Computed values

[HSE] monoclinic Sr₃NiAg [C2/m, No. 12]: density of electronic states g(E) within roughly 0.2 eV on either side of the Fermi level = 0.631 states/eV per atom
[r2SCAN+D3(BJ)] monoclinic HfNb₂Se₆ [C2/m, No. 12], 2D form, 2-layer-thick film: density of electronic states g(E) within roughly 0.2 eV on either side of the Fermi level = 0.551 states/eV per atom
[HSEsol] Hf2TiSi2 [P4/mbm]: density of electronic states g(E) within roughly 0.2 eV on either side of the Fermi level = 0.530 states/eV per atom
[r²SCAN] monoclinic Mg₃Y₄Ru₂(110) surface [P2/m, No. 10], slab thickness = 3.4 Å: density of electronic states g(E) within roughly 0.2 eV on either side of the Fermi level = 0.825 states/eV per atom
[r2SCAN+SOC] orthorhombic La₂Ni₂Ga [Cmmm, No. 65]: density of electronic states g(E) within roughly 0.2 eV on either side of the Fermi level = 0.665 states/eV per atom
[r2SCAN+SOC] Ca3Pd2Au [P4/mmm], (110) surface, 4.9 Å film: density of electronic states g(E) within roughly 0.2 eV on either side of the Fermi level = 0.434 states/eV per atom
[r²SCAN] MnFeNiGa [F-43m], (110) surface, 4.0 Å film: density of electronic states g(E) within roughly 0.2 eV on either side of the Fermi level = 0.616 states/eV per atom, spin polarization near E_F = -39.52 %, largest on-site spin moment = 4.061 Bohr magnetons
[GGA-PBEsol] orthorhombic VFePt₂ [Pmmn, No. 59] (remark: doubtful): density of electronic states g(E) within roughly 0.2 eV on either side of the Fermi level = 0.606 states/eV per atom, spin polarization near E_F = -20.32 %, largest on-site spin moment = 2.476 Bohr magnetons
[GGA-PBEsol] tetragonal CeIr₂Ge₂(100) surface [P4/nmm, No. 129], slab thickness = 4.2 Å (remark: doubtful): density of electronic states g(E) within roughly 0.2 eV on either side of the Fermi level = 0.927 states/eV per atom
[r2SCAN+D3(BJ)] trigonal NbSn₂S₆ [P3̄1m, No. 162], 2D form, 2-layer-thick film: density of electronic states g(E) within roughly 0.2 eV on either side of the Fermi level = 0.197 states/eV per atom
[r²SCAN] tetragonal SrLa₄Ag₅(110) surface [P4/mmm, No. 123], slab thickness = 8.0 Å: density of electronic states g(E) within roughly 0.2 eV on either side of the Fermi level = 0.982 states/eV per atom
[GGA-PBEsol] orthorhombic Pd₃In(100) surface [Pmmn, No. 59], slab thickness = 6.9 Å: density of electronic states g(E) within roughly 0.2 eV on either side of the Fermi level = 0.488 states/eV per atom
[SCAN+rVV10] tetragonal CaNiGe(100) surface [P4/nmm, No. 129], slab thickness = 12.4 Å: density of electronic states g(E) within roughly 0.2 eV on either side of the Fermi level = 0.664 states/eV per atom
[r²SCAN] rhombohedral YScAsTe(112̄0) surface [R3m, No. 160], slab thickness = 8.0 Å: density of electronic states g(E) within roughly 0.2 eV on either side of the Fermi level = 0.445 states/eV per atom
[r²SCAN] tetragonal Zr₂Ag₃(100) surface [P4/nmm, No. 129], slab thickness = 7.0 Å: density of electronic states g(E) within roughly 0.2 eV on either side of the Fermi level = 0.920 states/eV per atom
[DFT-LDA] cobalt, slab cut parallel to the (0001) plane, approximately 10 Å thick, with Fe on the outermost Co sites: density of electronic states g(E) within roughly 0.2 eV on either side of the Fermi level = 1.226 states/eV per atom, spin polarization near E_F = -27.23 %, largest on-site spin moment = 2.287 Bohr magnetons
[MS1] orthorhombic Hf₂WTiO₈(100) surface [Imm2, No. 44], slab thickness = 10.0 Å: density of electronic states g(E) within roughly 0.2 eV on either side of the Fermi level = 0.226 states/eV per atom, spin polarization near E_F = 99.76 %, largest on-site spin moment = 1.401 Bohr magnetons
[r²SCAN] rhombohedral V₂AlN(112̄0) surface [R3̄m, No. 166], slab thickness = 7.1 Å: density of electronic states g(E) within roughly 0.2 eV on either side of the Fermi level = 0.804 states/eV per atom
[EV93] GdAl2Si2 [P-3m1], (11-20) surface, 8.3 Å film: density of electronic states g(E) within roughly 0.2 eV on either side of the Fermi level = 0.523 states/eV per atom, spin polarization near E_F = 2.75 %, largest on-site spin moment = 6.853 Bohr magnetons
[HSE] Y₃NiIn₅, slab cut parallel to the (101̄0) plane, ~13 Å thick, indexed on the ordered crystal's axes, outermost In replaced by Cd: density of electronic states g(E) within roughly 0.2 eV on either side of the Fermi level = 0.443 states/eV per atom
[GGA-PBEsol] AlSnS2 [I4/mcm], (100) surface, 7.8 Å film: density of electronic states g(E) within roughly 0.2 eV on either side of the Fermi level = 0.329 states/eV per atom
[DFT-LDA] monoclinic ordered HfSe₁.₂₅Te₀.₇₅ [Pm, No. 6], 2D form, 2-layer-thick film: density of electronic states g(E) within roughly 0.2 eV on either side of the Fermi level = 0.138 states/eV per atom
[vdW-DF2] tetragonal Rh₂ZnIn₂(100) surface [P4/mbm, No. 127], slab thickness = 6.5 Å: density of electronic states g(E) within roughly 0.2 eV on either side of the Fermi level = 0.847 states/eV per atom
[GGA-PBEsol] trigonal NiAuIn₂(101̄0) surface [P3̄m1, No. 164], slab thickness = 3.6 Å: density of electronic states g(E) within roughly 0.2 eV on either side of the Fermi level = 0.556 states/eV per atom
[r²SCAN] BaAuO2 [R-3m], (10-10) surface, 10.9 Å film: density of electronic states g(E) within roughly 0.2 eV on either side of the Fermi level = 1.553 states/eV per atom
[r²SCAN] monoclinic Cu₄Al [P2₁/m, No. 11]: density of electronic states g(E) within roughly 0.2 eV on either side of the Fermi level = 0.284 states/eV per atom
[HSE] tetragonal BaIr₂B₂(101) surface [I4/mmm, No. 139], slab thickness = 3.7 Å: density of electronic states g(E) within roughly 0.2 eV on either side of the Fermi level = 0.274 states/eV per atom
[HSE03] hexagonal dinickel silicide [P6̄2m, No. 189]: density of electronic states g(E) within roughly 0.2 eV on either side of the Fermi level = 0.220 states/eV per atom
[PBEsol+SOC] cubic MnPtCuAl [F4̄3m, No. 216]: density of electronic states g(E) within roughly 0.2 eV on either side of the Fermi level = 0.481 states/eV per atom, largest on-site spin moment = 3.413 Bohr magnetons, magnitude of the largest atomic orbital magnetic moment = 0.028 Bohr magnetons
[GGA-PBEsol] PdCoO₂ delafossite(112̄0) surface, slab thickness = 5.6 Å: density of electronic states g(E) within roughly 0.2 eV on either side of the Fermi level = 0.662 states/eV per atom, spin polarization near E_F = -37.32 %, largest on-site spin moment = 1.389 Bohr magnetons
[GGA-PBEsol] orthorhombic Pd₄Cu₅(010) surface [Immm, No. 71], slab thickness = 8.0 Å: density of electronic states g(E) within roughly 0.2 eV on either side of the Fermi level = 0.668 states/eV per atom
[r2SCAN+D3(BJ)-ATM] NbV2C [Cmcm]: density of electronic states g(E) within roughly 0.2 eV on either side of the Fermi level = 0.457 states/eV per atom